{"formula": "orthorhombic Bi2SeS2", "sg": "Pnma", "case": "wavelength: 940, thickness: 800, diameter: 10, bias: 2.8, gap: HSE06, bands: hse06", "xc": "a photodiode's simulation (drift-diffusion, with HSE06's gap and carriers and r²SCAN+rVV10's spectrum)", "photodetector bandwidth [GHz]": 2.72, "quantum efficiency η at λ = 940 nm [%]": 33, "bandwidth-efficiency product [GHz]": 0.90, "saturation photocurrent per unit area [A/cm²]": 4983.7}
{"formula": "tetragonal ordered Mg0.25Zn0.75Te", "sg": "I-42m", "xc": "a photodiode's simulation (drift-diffusion, with HSE06's gap and AMSET on r²SCAN's bands)", "remark": "for evenly absorbed light, since the calculation absorbs none", "photodetector bandwidth [GHz]": 24.65, "saturation photocurrent per unit area [A/cm²]": 5957.4}
{"formula": "CdGa4Sb4Se", "sg": "R3m", "xc": "a photodiode's simulation (drift-diffusion, with HSE06's gap and carriers and r²SCAN+rVV10's spectrum)", "photodetector bandwidth [GHz]": 132.67, "bandwidth-efficiency product [GHz]": 114.25, "saturation photocurrent per unit area [A/cm²]": 46322.1, "quantum efficiency η at λ = 940 nm [%]": 86}
{"formula": "perovskite barium tin oxide", "xc": "a photodiode's simulation (drift-diffusion, with HSE06's gap and AMSET on r²SCAN's bands)", "photodetector bandwidth [GHz]": 15.63, "bandwidth-efficiency product [GHz]": 15.63, "saturation photocurrent per unit area [A/cm²]": 2686.2, "quantum efficiency η at λ = 266 nm [%]": 100}
{"formula": "monoclinic Ca2Ge3O8", "sg": "C2/m", "case": "wavelength: 193, thickness: 2000, diameter: 80, bias: 5, gap: HSE06, bands: semilocal, electron mobility: 50", "xc": "a photodiode's simulation (drift-diffusion from r²SCAN and HSE06, with an input set by hand)", "remark": "with an input set by hand", "photodetector bandwidth [GHz]": 4.42, "quantum efficiency η at λ = 193 nm [%]": 100, "bandwidth-efficiency product [GHz]": 4.42, "saturation photocurrent per unit area [A/cm²]": 375.3}
{"formula": "monoclinic ScSbS3", "sg": "P2_1/m", "xc": "a photodiode's simulation (drift-diffusion, with HSE06's gap and AMSET on r²SCAN's bands)", "photodetector bandwidth [GHz]": 15.04, "bandwidth-efficiency product [GHz]": 15.04, "saturation photocurrent per unit area [A/cm²]": 2470.3, "quantum efficiency η at λ = 405 nm [%]": 100}
{"formula": "orthorhombic Rb2HfS3", "sg": "Pnma", "xc": "a photodiode's simulation (drift-diffusion, with HSE06's gap and AMSET on r²SCAN's bands)", "photodetector bandwidth [GHz]": 1.35, "bandwidth-efficiency product [GHz]": 1.35, "saturation photocurrent per unit area [A/cm²]": 108.7, "quantum efficiency η at λ = 266 nm [%]": 100}
{"formula": "Ba2YAg5Se6", "sg": "C2/m", "xc": "a photodiode's simulation (drift-diffusion, with HSE06's gap and AMSET on r²SCAN's bands)", "photodetector bandwidth [GHz]": 1.28, "bandwidth-efficiency product [GHz]": 1.28, "saturation photocurrent per unit area [A/cm²]": 111.5, "quantum efficiency η at λ = 355 nm [%]": 100}